| Crystal | Symmetry | Functional | K0 [GPa] |
|---|---|---|---|
| PtPdSc2Sb2 | P-4m2, tetragonal | PBEsol | 118 |